{"formula": "zinc blende gallium arsenide", "sg": "F-43m", "case": "tungsten in an interstitial position (W_i), charge +2, spin 1, about C3v symmetry, nucleus: W with 4 Ga at 2.56 to 2.69 Å and 6 As at 2.78 to 2.85 Å, part of the defect and with the most spin", "xc": "PBEsol on HSE06 geometries", "remark": "transition-metal guests' couplings missed their lab check; much of the isotropic part may be the PAW potential's error; the PAW potential made test molecules' isotropic parts too large; the orbital term is left out, and may be large; the isotropic part lacks core polarization", "isotropic ¹⁸³W hyperfine coupling a [MHz]": -34.3}